Calculated properties

- interstitial Co in amorphous SrTiO3, charge +1, Fermi level at mid-gap, mean over cells' lowest sites: DD-PBE0 on r²SCAN geometries (remark: not checked against measurements; a learned potential made the glass) solution energy (against a free Co atom) -3.30 eV
- NbN (#187), scandium substitutional on niobium: RPBE on r²SCAN geometries (remark: not checked against measurements) solution energy (against bulk Sc and bulk Nb) -0.10 eV
- RhSi (#62), bromine trapped by the rhodium vacancy, Br next to 6 Si and 1 Rh, including the vacancy's formation, Br taken from Br2 gas, removed Rh referred to the pure element: PBEsol on rescaled r²SCAN geometries (remark: not checked against measurements) solution energy (without zero-point energy) 4.79 eV, solution energy (with zero-point energy from r2SCAN) 4.82 eV
- Mo3Si (#223), indium substitutional on molybdenum: optB86b-vdW on r²SCAN geometries (remark: not checked against measurements) solution energy (against bulk In and bulk Mo) 3.28 eV
- CoSi2 (#225), potassium substitutional on silicon: optB86b-vdW on r²SCAN geometries (remark: not checked against measurements) solution energy (against bulk K and bulk Si) 5.54 eV
- an extra Co atom in amorphous SnO2, charge +2, Fermi level at mid-gap, mean over cells' lowest sites: HSE06 on r²SCAN geometries (remark: not checked against measurements; a learned potential made the glass) solution energy (against a free Co atom) -7.66 eV
- TaN (#187), vanadium substitutional on tantalum, rich limits set by the pure elements or spontaneous vacancies, ignoring other compounds: PBEsol on r²SCAN geometries (remark: not checked against measurements) solution energy (Ta-rich, V from bulk V) 0.24 eV, solution energy (N-rich, V from bulk V) -2.43 eV
- ZrSi2 (Cmcm), Ir on Si's site, the lowest of the inequivalent sites, rich limits set by the pure elements or spontaneous vacancies, ignoring other compounds: RPBE on r²SCAN geometries (remark: not checked against measurements) solution energy (Zr-rich, Ir from bulk Ir) -1.05 eV, solution energy (Si-rich, Ir from bulk Ir) -0.22 eV
- TaB2 (#191), bismuth substitutional on boron: r2SCAN (remark: not checked against measurements; the ideal crystal is unstable in this method) solution energy (against bulk Bi and bulk B) 13.26 eV
- NbAl3 (#139), calcium substitutional on niobium, rich limits set by the pure elements or spontaneous vacancies, ignoring other compounds: optB86b-vdW on r²SCAN geometries (remark: not checked against measurements) solution energy (Nb-rich, Ca from bulk Ca) 2.20 eV, solution energy (Al-rich, Ca from bulk Ca) 0.52 eV
- Nb2N (P-31m), Ca on Nb's site: RPBE on r²SCAN geometries (remark: not checked against measurements) solution energy (against bulk Ca and bulk Nb) 1.68 eV
- NbSi2 (P6222), O trapped at a vacancy of Si, O next to 1 Si, including the vacancy's formation, O taken from H2O with release of H2, removed Si referred to the pure element: PBEsol on rescaled r²SCAN geometries (remark: not checked against measurements) solution energy (without zero-point energy) 3.35 eV, solution energy (with zero-point energy from r2SCAN) 3.13 eV